DFT results

Task: estimate the LAK result for KCa2Cd2As3 (R-3m).
Answer: calculated band gap 0.54 eV

Task: estimate the DFT (PBEsol) result for L10 NiPd.
Answer: net magnetization 0.54 Bohr magnetons per atom